DFT results

* amorphous HfO2 with 6.7 OH per nm², (cyclopentadienyl)tris(dimethylamido)zirconium adsorbed on a full inhibitor layer of butanethiol (bound by BuSH + OH* → C4H9S* + H2O; 3.3 per nm²), 1.19 nm² cell: r2SCAN+rVV10 (remark: one patch of a glass that a learned potential made) shortest distance from the molecule's Zr to an inhibitor's H 3.24 Å, height of the precursor's Zr above the undisturbed layer's top heavy atom 0.9 Å, net Bader charge of the adsorbed molecule 0.01 e